First-principles data

When rhombohedral Ca3Zn2As2Se2 (R-3m, No. 166) is calculated with HSE, the calculated E_g is 1.7 eV.
When rhombohedral La2Zn17 (R-3m, No. 166) is calculated with r²SCAN, the G is 61 GPa and the Young's modulus (Y) is 148 GPa.
We ran HSE on monoclinic Dy2Pt2O7 (P2_1, No. 4) (remark: 4f levels left out) and found that its calculated smallest direct gap is 1.79 eV.
We ran r²SCAN on a neutral v_O center in monoclinic NbSbO5 (Cc, No. 9) (O-rich) and found that its energy of formation is 2.9 eV.
We ran r²SCAN on monoclinic AgNi2O4 (P2/m, No. 10) and found that its average volume per atom is 12 A^3/atom.
When wurtzite CdSe is calculated with HSE06+D3, the calculated smallest direct gap is 1.64 eV, the calculated band-gap energy (incl. SOC) is 1.51 eV, the mass per unit volume is 5.73 g/cm3 and the formation energy ΔE_cp relative to the most competing phases is -346 meV per atom. As measured, CdSe (P63mc) has a band gap of 1.74 eV (hexagonal), a band gap of 1.7 eV (300 K) and a density of 5.67 g/cm³ (hexagonal).
When orthorhombic Y3TcO7 (C222_1, No. 20) is calculated with r²SCAN, the heat of formation is -3.2 eV/atom.
When the (102) surface of AgTaF6 (P42/mcm) is calculated with the study of adsorption in HSE06+D4 (starting from r²SCAN's structures), the energy of adsorption of CO from the D4-corrected HSE06 hybrid functional is -0.63 eV.
When tetragonal La2Hf2O5S2 (I4/mmm, No. 139) is calculated with r²SCAN, the net magnetization is 0.0 μB/atom.
We ran r²SCAN on trigonal AlTi6O3 (P-3m1, No. 164) (remark: the magnetic order is undecided) and found that its net magnetization is 0.0 μB/atom.
We ran LDA on cubic ScHf3N4 (Pm-3m, No. 221) and found that its G is 192 GPa and its Young's modulus (Y) is 472 GPa.
We ran r²SCAN on trigonal W35C37 (P3m1, No. 156) and found that its mass per unit volume is 15.26 g/cm3, its formation energy ΔE_cp relative to the most competing phases is 104 meV per atom, its cohesive energy (E_coh) is 7.85 eV/atom and its electronic DOS g(E_F) is 0.11 per eV per atom.
We ran r²SCAN+rVV10 on Mg7Si2As2 (Fd-3m) and found that its net magnetization is 0.0 μB/atom.
When rhombohedral Mg2Pt2SnO6(OH)4 (R-3, No. 148) is calculated with r²SCAN, the G is 27 GPa and the Young's modulus (Y) is 69 GPa.
We ran r²SCAN+rVV10 on triclinic CsAuSn15Te15 (P1, No. 1) and found that its net magnetization is 0.0 μB/atom.
We ran TASK on TlDy2InSe4 (R-3m) (remark: 4f levels left out) and found that its calculated E_g is 1.9 eV.